Q: What does r²SCAN give for ordered Hf0.5Zr0.5Os(211) (No. 225)?
A: The work function φ is 3.54 eV.

Task: estimate the GGA-PBEsol result for Hf11N12(1-20) (No. 2).
Answer: work function φ 2.67 eV